Calculated properties

ordered Al0.25Ga0.75Te, 2D sheet by DFT-PBEsol -> energy of mixing from AlTe and GaTe as such sheets -5.892 meV/atom